scalar-relativistic Hartree-Fock predicts that a free pair of neutral scandium and tellurium atoms (most stable electronic state found, E = 0 for the dissociated atoms) (remark: not checked against measurements) has an interatomic potential energy U(r) at r = 1.2 Å of 86.08 eV, an interatomic potential energy U(r) at r = 1.3 Å of 59.36 eV, an interatomic potential energy U(r) at r = 1.4 Å of 41.36 eV, an interatomic potential energy U(r) at r = 1.5 Å of 28.87 eV, an interatomic potential energy U(r) at r = 1.6 Å of 19.86 eV and an interatomic potential energy U(r) at r = 1.8 Å of 8.585 eV.
harmonic transition-state theory on rev-vdW-DF2 predicts that the reaction BC* → B* + C* on Si-terminated PtSi(011) (axes b < a < c) (remark: this method missed its lab check on barriers; the surface itself rearranges; a much lower path may exist) has a log10(kf/s⁻¹) at 200 °C of -10.4, a log10(kf/s⁻¹) at 300 °C of -6.3, a log10(kf/s⁻¹) at 400 °C of -3.4 and a lg(k_rev/s⁻¹) at 300 °C, site-normalised, unit coverages of 5.8.
ωB97M(2) with measured sublimation enthalpies and rev-vdW-DF2's formation energy of the solid predicts that WSi₂(s) formation via W(CH₃)₆(g) + 2 SiH₂I₂(g) → WSi₂(s) + 6 CH₃(g) + 4 HI(g) (remark: the same calculation in ωB97M-V missed its lab check) has a reaction enthalpy ΔH at T = 298 K of 8.15 eV.
r2SCAN on r2SCAN+rVV10 geometries predicts that the reaction B-C + H2 → B-H + H-C of one molecule with one B-C bond in amorphous SiBCN (hydrogen content 8 at.%, cell composition Si₂₈B₂₄N₅₄C₈H₁₀) (local environment of one bond selected as typical: 1.61 Å long, 2 N and 1 C on the attacked B, 1 B and 3 Si on the outgoing C, whose other bonds lie at 102°, 110° and 132° to it) (remark: not checked against measurements; the glass is a bond-switching model; this glass's gap and easiest reactions may be those of defects) has an initial-state energy (molecule next to the bond) referenced to the free gas and the bare glass of -0.06 eV.
a collision-limit estimate on PBE0-D3(BJ) predicts that the gas-phase reaction [ZnHI]2 → 2 ZnHI (remark: not checked against measurements) has an upper limit of log10 k∞ (k∞ in s⁻¹) at 200 °C of 8.9, an upper limit of log10 k∞ (k∞ in s⁻¹) at 300 °C of 10.3 and an upper limit of log10 k∞ (k∞ in s⁻¹) at 400 °C of 11.2.
LAK on r2SCAN geometries predicts that a Ga atom (bonded to 4 O; 3.32 Å from the defect) at interstitial H (charge +1; as a hydroxyl; nearest metals Zn at 2.3 Å, In at 2.7 Å, In at 2.7 Å, In at 2.8 Å and Zn at 3.0 Å) in a-InGaZnO₄ cooled at a rate of 3 × 10¹² K/s (remark: such values missed their lab check; a learned potential made the glass) has a ⁷¹Ga quadrupole coupling C_Q (eQV_zz/h) of 21.9 MHz.
optB88-vdW//rev-vdW-DF2 gives the CCHCHCHCH ring adsorbed on the silicon-terminated (210) face of HfSi (axes ordered b < c < a) (remark: the same calculation in rev-vdW-DF2 missed its lab check) a formation energy referenced to gas-phase CH₄ and H₂ of 4.68 eV.
rev-vdW-DF2 on r2SCAN+rVV10 geometries gives the reaction Si-CH3 + HF → Si-F + CH4 of one molecule with one Si-CH3 bond in Si₃₀C₁₀O₅₅H₃₀ supercell representing OSG (SiCOH) with 1 terminal methyl per 3 Si (bond with min. ETS among those tested) (remark: barely checked against measurements; the glass is a bond-switching model; probably about 0.2 eV too low, to judge by coupled cluster on molecules) a ΔE‡ relative to the molecule's lowest minimum beside the bond of 1.64 eV.
ωB97X-D3(BJ) predicts that gaseous HfCl3(NH2) (name: amidotrichlorohafnium) has a vibrational zero-point energy of 0.762 eV, an ω_min (harmonic) of 47 cm-1 and a highest harmonic vibrational frequency of 3659 cm-1.
RPBE gives vacancy-mediated titanium diffusion on the molybdenum sublattice in bcc molybdenum (path: the lowest for long-range travel) (remark: a rival form or path lies close; the same calculation in PBEsol missed its lab check) a ΔVm (> 0 if the migration barrier rises under compression) of 0.6 Å3, a minimum ∂Em/∂ε_biax over orientations, (110) plane, tensile strain positive of -54 meV/%, a highest slope of migration energy vs. tensile biaxial strain in the (110) plane among hop orientations of 32 meV/%, a lower limit over orientations of the slope of hopping barrier versus tensile strain, uniaxial loading along [100] of -6 meV/% and a (∂Em/∂ε)_max over orientations, uniaxial stress along [100], tension positive of -1 meV/%.
r2SCAN+rVV10 predicts that the band of the scissor of NH2 bonded to Hf and Si (3 modes per cell) at the reacting site before the step N-HfCl3* + NH3 → N-HfCl2(NH2)* + HCl (earlier: HfCl4 binds at N-H and loses Cl as HCl) on β-Si3N4(0001) with 6.0 NH2 and 6.0 NH per nm² (1.5 nm² cell) (remark: such values missed their lab check in r2SCAN+rVV10) has a position of the band's lowest-lying mode in the harmonic approximation of 1549 cm-1 and a highest harmonic normal-mode frequency within the band of 1571 cm-1.
ωB97X-D3(BJ) gives the gas-phase reaction Hf(CH3O)3Cp + SiF(OH)(OSiH3)2 → Hf(OSiF(OSiH3)2)(CH3O)2Cp + CH3OH (second reactant: a molecular model of a silanol beside a fluoride; surface modeled: silica) a distance between the newly bonded Hf and O atoms in the first product of 2.00 Å, a Mayer bond order of the new Hf-O bond in the first product of 0.84, a Hirshfeld stockholder charge on the first product's hafnium atom of 0.75 e, a H-O distance (new bond, second product) of 0.96 Å and a Mayer bond order of the second product's new hydrogen–oxygen bond of 0.98.
r2SCAN on r2SCAN+rVV10 geometries predicts that the reaction Si-Si + H2O → Si-OH + H-Si of one molecule with one Si-Si bond in silicon-rich amorphous SiN:H containing 13 at.% hydrogen (modeled as Si₅₂N₅₆H₁₆) (for a typical Si–Si bond of 2.5 Å, with 3 N and 1 Si neighbors on the attacked atom and 3 N and 1 Si on the leaving atom, whose other bonds make angles of 81°, 109° and 133° with this bond) (remark: barely checked against measurements; the glass is a bond-switching model; probably about 0.2 eV too low, to judge by coupled cluster on molecules; the attacked bond doesn't fully break) has a transition-state energy relative to the gas-phase molecule and pristine glass of 1.70 eV and a ΔE‡ relative to the molecule's lowest minimum beside the bond of 2.22 eV.
r2SCAN+rVV10 gives the reaction Sc (adatom) + In (top layer) → Sc (top layer) + In (adatom) (an adatom's exchange into the top layer) on clean InN(11-20) (1.40 nm² cell) (remark: not checked against measurements) a transition-state energy relative to an intermediate of 0.05 eV, a reverse barrier of 3.53 eV and an overall activation energy, largest rise from any state to a later one of 0.05 eV.
r2SCAN meta-GGA gives interstitial N in wurtzite GaN [P63mc] (charge +1, Cs symmetry, local vibrational mode: the 2nd highest of 2, in a phonon gap) a mode kinetic energy fraction on the defect N of 0.38, a mode kinetic energy fraction on N at 1.26 Å from the defect's N of 0.37, a fraction of the mode's kinetic energy on a nearby Ga atom of 0.06, a squared amplitude of the normalised mass-weighted eigenvector on a Ga atom 1.95 Å from the defect N, larger of 2 such values of 0.05, a kinetic energy fraction of the mode localized on the smaller contributor of the 2 Ga neighbors at 1.95 Å from the defect N of 0.05 and a vibration angle of the defect's N atom with respect to the c-axis of 54 deg.
r2SCAN+rVV10//rev-vdW-DF2 gives adsorbed Ta(C₂H₅)Br₄ + adsorbed H → adsorbed TaBr₄ + adsorbed C₂H₆ on Al-terminated Al₃Ta(110) (remark: the same calculation in rev-vdW-DF2 missed its lab check; a lower minimum lies just before the saddle) an activation energy relative to the separately adsorbed reactants of 0.42 eV.